First-principles data

Formula, Symmetry, Case, Functional, Result, experiment
CdI2-type HfSe2, -, "Re substitutional on Hf, 1 in 18", mBEEF, calculated maximum bandgap in the neighbourhood of the Fermi energy 0.663 eV; calculated electronic gap between occupied and empty levels 0.663 eV, HfSe2 (P-3m1): band gap 1.13 eV (n-type)
MoPd6Al, P4/mmm, "Pb substitutional on Mo, 1 in 4", HSE06, DOS within ~0.4 eV of E_F 0.278 states/eV per atom; spin polarization P close to the Fermi level 24.79 %; total magnetization of the cell 4.29 μ_B; max. atomic spin moment m_s 1.814 μ_B, -
double perovskite In2MnNiO6(010), -, 8.0 Å film, HSE06, CBM depth below vacuum 4.7 eV, -
Ir3S2Te4, C2/m, -, r2SCAN, DOS within ~0.4 eV of E_F 0.197 states/eV per atom, -